Computed values

PBEsol+D3 predicts that Cd_Ga (site 2 of 2) in monoclinic Ga3InAs2Sb2 [No. 5] (1 out of 12) (remark: doubtful: it includes the strain energy of another functional's geometry) has a ΔE_sub of 0.78 eV.
r2SCAN predicts that triclinic Sn2Zn2As3Sb [No. 1] has an a of 5.982 Å, a unit-cell parameter b of 5.985 Å, a c-axis length of 7.324 Å, a ρ of 5.539 g/cc, an average distance from each atom to its closest neighbor of 2.529 Å and a mean separation ⟨d⟩ between arsenic and its 4 closest neighbors of 2.558 Å.
HSE06 gives orthorhombic InCu2Ca(001) [No. 51] (21.5 Å slab) a density of states within about 0.2 eV of the Fermi energy of 0.386 states/eV per atom.
HISS gives tetragonal Cu2PSe4(101) [No. 121] (4.8 Å slab) a work function of 6.16 eV.
PET-OMat-S (machine-learned potential) predicts that Pt substituting for Mo in gamma-MoC [P-6m2] (1 in 18) has a ΔE_sub of 3.00 eV.
MACE-MPA-0 (machine-learned potential) gives orthorhombic Ga2Pd3Mg3 [No. 63] (remark: without LO-TO splitting) a highest phonon wavenumber at q = 0 (without LO–TO splitting) of 286 cm⁻¹.
HSE06 predicts that V_N⁰ (site 6 of 8) in monoclinic Al4Sc3YN8 [No. 8] (48-atom simulation cell, with respect to the elemental phases) (remark: doubtful: it includes the strain energy of another functional's geometry) has an E_form of 4.40 eV.
r2SCAN gives V_Sr⁰ in tetragonal BiSn3Mg4Sr2 [No. 115] (simulation box of 30 atoms) a density of states within about 0.4 eV of the Fermi energy of 0.267 states/eV per atom.
r2SCAN+rVV10+SOC gives Rh_Al in cubic Al2Ta3C [No. 213] (1 out of 8) (remark: doubtful: it includes the strain energy of another functional's geometry) a ΔE_sub of -1.06 eV.
HSE06 predicts that Pb substituting for In in AgInTe2 [Pna21] (1 in 8) has a theoretical width of the largest electronic gap close to EF of 0.448 eV, a theoretical ε(lowest unoccupied) − ε(highest occupied) of 0.248 eV, a total spin magnetic moment of the cell of 1 μB and a maximum atom-resolved spin moment of 0.143 μB. Measurements on undoped AgInTe2 (chalcopyrite, I-42d) find a band gap of 0.96 eV.
HSE06 predicts that the (100) surface of BaCuPS4 [I-4] (16.9 Å film) has a CBM depth below vacuum of 2.38 eV.
HSE06 predicts that Cu substituting for Pt in RuPtNi2Al4 [P4/mmm] (1 in 4) has a density of states within about 0.4 eV of the Fermi energy of 0.281 states/eV per atom.